First-principles data

- antiferrodistortive SrTiO3, nickel substitutional on titanium, charge 0, atom: Sr with 12 O at 2.68 to 2.87 Å and 1 Ni at 3.33 Å, 3.3 Å from the defect: r2SCAN ΔSCF (remark: such values missed their lab check, which had only other elements) core-level Sr 3d binding-energy shift (relative to the perfect crystal) -0.08 eV, initial-state part of the Sr 3d shift (relative to the perfect crystal) -0.07 eV, final-state (screening) part of the Sr 3d shift (relative to the perfect crystal) -0.01 eV